Computed values

formula, system, functional, remark, result
InGaZnO₄ with an amorphous structure, "O atom (bonded to 1 In, 2 Ga and 1 Zn; 3.39 Å from the defect) at an O vacancy (charge 0; the missing O was bonded to 1 In and 3 Ga; nearest metals Ga at 1.8 Å, Ga at 2.3 Å, Ga at 2.3 Å, In at 2.4 Å and Ga at 3.6 Å)", HSE06 on r2SCAN geometries, such values missed their lab check; a learned potential made the glass; it may ionize in a larger cell, ¹⁷O QCC (C_Q) 2.58 MHz
HfI₄/a-SiO₂ with 4.1 surface Si-CH₃ groups per nm², "coverage 0.69 per nm², reacted: split into HfI3 (on O) and I (on Si), 1 Hf-I bond opened", ωB97M-V//r2SCAN+rVV10, "not checked against measurements; one small patch, and a learned potential made the glass; other products may be lower", reactive adsorption energy from the gas (negative if exothermic) -1.35 eV